rev-vdW-DF2 predicts that CH3/TiN(100), N/Ti-terminated surface (surface cell area 1.07 nm²) has a Φ at 9.3 adsorbates per nm² of 5.34 eV, an average Bader charge per adsorbate at a coverage of 9.3 nm⁻² of -0.41 e, a Φ at 10.2 adsorbates per nm² of 5.32 eV and an average Bader charge per adsorbate at a coverage of 10.2 nm⁻² of -0.41 e.
r2SCAN+rVV10 gives pseudomorphic Ru on bare TaC(100) (3 monolayers) an electron work function of 4.24 eV, a shortest distance between the first layer and substrate C atoms of 1.99 Å, a Bader partial charge per atom in the first layer of -0.14 e, a top-layer spin magnetic moment per atom (Hirshfeld, absolute value) of 0.85 μB and a top-layer d-band center, εd − EF of -1.41 eV.